Simulation summary

* orthorhombic CoSn<sub>2</sub>O<sub>5</sub> in Cmcm, #63, at T = 600 K: r2SCAN+U a-axis κ<sub>ph</sub> within one 100 nm crystallite 2.7 W/(m·K), lattice thermal conductivity along the b axis within a single 100 nm grain 2.5 W/(m·K), lattice thermal conductivity κ<sub>L</sub> of an individual 100 nm crystallite along the c axis 2.9 W/(m·K)
* Ca2GaNbO6 in P21/c, at 600 K: r²SCAN a-axis κ<sub>ph</sub> within one 100 nm crystallite 2.9 W/(m·K), lattice thermal conductivity along the b axis within a single 100 nm grain 2.7 W/(m·K), lattice thermal conductivity κ<sub>L</sub> of an individual 100 nm crystallite along the c axis 2.9 W/(m·K)